gas-phase dissociation MeCpH → MeCp + H, parent molecule: 1-methylcyclopentadiene | PBE0-D3(BJ)//ωB97X-D3(BJ) (remark: not checked against measurements) | bond dissociation energy at 0 K 3.26 eV
gas-phase dissociation GeMe(OH)3 → GeMe(OH)2 + OH | B2GP-PLYP-D3(BJ)//ωB97X-D3(BJ) (remark: not checked against measurements) | bond dissociation energy at 0 K 4.56 eV
splitting of a free NBr3 molecule into neutral NBr2 and Br fragments | CCSD(T)//ωB97X-D3(BJ) (remark: not checked against measurements) | bond dissociation energy at 0 K 1.18 eV
gas-phase dissociation NHEt → MeCH=NH + H, parent molecule: ethylaminyl radical | CCSD(T)//ωB97X-D3(BJ) (remark: not checked against measurements) | bond dissociation energy at 0 K 1.09 eV